compound, symmetry, system, theory, remark, result
wurtzite zinc(II) oxide, P6_3mc, "Li on the Zn site (Li_Zn), charge state -1, free-carrier scattering neglected, defect concentration 1 × 10²⁰ cm⁻³", HSE06 (partly with r2SCAN force constants) + T-matrix and Boltzmann transport, the same calculation in r2SCAN missed its lab check on dopants that give free carriers; the defect's scattering is probably a little low, "κ_L (⊥ c, 300 K) 43.8 W/(m K); κ_L ∥ c at room temperature 45.1 W/(m K)"
periclase (magnesia), -, "As on the O site (As_O), neutral charge state with 1 unpaired electron", HSE06 (partly with r2SCAN force constants) + T-matrix and Boltzmann transport, the same calculation in r2SCAN missed its lab check; leaves out scattering by the defect's spin or reorientation, "lattice thermal conductivity κ_L (300 K, 1e17 defects/cm³) 54.8 W/(m K); κ_lat(300 K) at a defect concentration of 1×10¹⁸ cm⁻³ 54.2 W/(m K); lattice thermal conductivity κ_l (300 K, 1e19 defects/cm³) 49.9 W/(m K); phonon thermal conductivity at room temperature and a defect density of 1 × 10²⁰ cm⁻³ 33.2 W/(m K); 300 K lattice thermal conductivity at a defect density of 1E21 cm-3 12.6 W/(m K)"
3C-silicon carbide, -, "Rh on the C site (Rh_C), charge state +1, free-carrier scattering neglected, defect concentration 1 × 10²⁰ cm⁻³", PBEsol (partly with r2SCAN force constants) + T-matrix and Boltzmann transport, "the same calculation in r2SCAN missed its lab check on dopants that give free carriers; the defect's scattering is probably a little low; may not be converged in the phonon mesh; from a small supercell, whose images affect the defect strongly", LTC at room temperature with the defect modelled solely by changes in interatomic force constants 251 W/(m K)
zinc-blende gallium(III) arsenide, -, "Cr on the Ga site (Cr_Ga), charge state -1, 4 unpaired electrons, free-carrier scattering neglected, defect concentration 1 × 10²⁰ cm⁻³", HSE06 (partly with r2SCAN force constants) + T-matrix and Boltzmann transport, "the same calculation in r2SCAN missed its lab check on dopants that give free carriers; the defect's scattering is probably a little low; leaves out scattering by the defect's spin or reorientation; rough, as its electronic state depends on the k-points", LTC at room temperature with the defect modelled solely by changes in interatomic force constants 18.2 W/(m K)